DFT results

[PET-OMAD-S+D3(BJ) (machine-learned potential)] Bi7SbS12 [Pm, No. 6]: ΔHf = -0.53 eV/atom
[HSE06] CoPtCuAl6 [P4mm, No. 99] (remark: doubtful: it includes the strain energy of another functional's geometry): ΔHf = -0.35 eV/atom